At the HISS level, AgPd₃Te (010) (P2₁/m) (film 7.1 angstroms in thickness) shows a calculated band-gap energy of 0.00 eV.
According to PBEsol+DMFT, the point defect Hf_Al in D03 AlFe₃ (1/8 substitution) has a largest persistent d-electron local moment in the paramagnet of 2.336 Bohr magnetons and a maximum instantaneous local moment of a d shell of 2.624 Bohr magnetons.
According to HSE06, the point defect Sb_Zr in ZrLi₂K₂Te₄ (C2) (1/4 substitution) has a calculated largest spacing between adjacent energy levels near the Fermi level of 1.130 eV, a calculated E_gap (HOMO-LUMO) of 0.621 eV, a net spin magnetization integrated over the cell of 1 Bohr magnetons and a largest on-site spin moment of 0.121 Bohr magnetons.
According to PET-OMat-S (machine-learned potential), MoGeSi (P4/mmm) has a lowest zone-center optical phonon frequency (negative if imaginary) of 153.3 cm⁻¹.
At the HSE06 level, the point defect V_N× (next to 3 Ge and 1 Si) in HfGe₃Si₂N₈ (R3m) (pure-element reservoirs, 28-atom supercell) (remark: doubtful: it includes the strain energy of another functional's geometry) shows a defect formation energy of 3.98 eV.
According to EAM (force field), NiPdPtFe (11-20) (R3m) (film 4.0 angstroms in thickness) has a surface formation energy of 2.31 J m⁻².
According to HSE06, the point defect Mg_Ag (4-fold site) in Al₄ZnAg₃Sr₂ (C222) (1/9 substitution) has an energy of substitution of 0.28 eV.
At the r2SCAN level, the (10-10) surface of CrPdP (P-62m) (16.4 Å film) shows a surface formation energy of 1.36 J m⁻².